zircon-type hafnium silicate, missing Si atom (v_{Si}), in its lowest form at each charge
functional: DD-r²SCAN
remark: the same atoms are lower as another defect; not checked against measurements
defect relaxation volume for q = 0: 4.0 Å3

diamond-cubic germanium (Fd-3m), interstitial Zn atom (Zn_{i}), in its lowest form at each charge
functional: HSE06 hybrid DFT
relaxation volume in charge state +2 with the Fermi level at the valence band maximum: 17.0 Å3
trace of the relaxation volume tensor for q = +2, EF at the CBM: 33.2 Å3
dE_f/dε_∥ ((001) biaxial strain, tension positive, charge state +2, EF = E_VBM): -100 meV/%
slope of defect formation energy vs. tensile strain, uniaxial stress along [110], charge +2, Fermi level at the valence band edge: -49 meV/%

4H-silicon carbide, B-for-C substitution adjacent to a F-for-C substitution (B_{C}–F_{C}), in its lowest form at each charge
functional: DD-r²SCAN
remark: not checked against measurements
defect relaxation volume for q = 0: 8.9 Å3
biaxial strain coefficient of the formation energy, (001) plane, tensile strain positive, charge state q = 0: -173 meV/%
minimum ∂E_form/∂ε over orientations, uniaxial tension along [100] with lateral relaxation, charge state 0: -156 meV/%
rate of change of the formation energy with uniaxial-stress tensile strain along [100], q = 0, highest value over orientations: 87 meV/%

iridium oxide (P42/mnm), H diffusing interstitially, at the highest saddle for diffusion along [001], H next to 2 O
functional: r2SCAN meta-GGA
remark: rough, from a coarse k-mesh
relaxation volume: 3.0 Å3

diamond cubic silicon, substitutional B atom adjacent to a substitutional Ga atom (B_{Si}–Ga_{Si}), in its lowest form at each charge
functional: DD-r²SCAN
remark: the spin is unsure
defect relaxation volume for q = 0: -7.8 Å3
biaxial strain coefficient of the formation energy, (001) plane, tensile strain positive, charge state q = 0: 61 meV/%
minimum ∂E_form/∂ε over orientations, uniaxial tension along [110] with lateral relaxation, charge state 0: 8 meV/%
rate of change of the formation energy with uniaxial-stress tensile strain along [110], q = 0, highest value over orientations: 49 meV/%

BN (F-43m), Sc on B's site, in its lowest form at each charge
functional: HSE06 hybrid DFT
remark: not checked against measurements
defect relaxation volume for q = 0: 13.4 Å3
biaxial strain coefficient of the formation energy, (001) plane, tensile strain positive, charge state q = 0: -529 meV/%
slope of defect formation energy vs. axial tensile strain, uniaxial stress in the [110] direction, q = 0: -267 meV/%

alpha-Al2O3 (R-3c), interstitial F, in the lowest form on its migration path
functional: DFT (PBEsol)
remark: not checked against measurements
relaxation volume in charge state -1 with the Fermi level at the valence band maximum: 8.6 Å3
trace of the relaxation volume tensor for q = -1, EF at the CBM: 0.4 Å3

diamond (carbon), substitutional Au atom (Au_{C}), in its lowest form at each charge
functional: HSE06 hybrid DFT
remark: the spin is unsure
relaxation volume in charge state -1 with the Fermi level at the valence band maximum: 15.8 Å3
trace of the relaxation volume tensor for q = -1, EF at the CBM: 15.0 Å3
dE_f/dε_∥ ((001) biaxial strain, tension positive, charge state -1, EF = E_VBM): -818 meV/%
dE_f/dε for uniaxial stress ∥ [110] (ε > 0 in tension, q = -1, EF = E_VBM, min. over orientations): -454 meV/%
strain coefficient of the formation energy (tension positive) for uniaxial loading along [110] with free lateral relaxation, most positive over orientations, charge -1, Fermi level at EV: -356 meV/%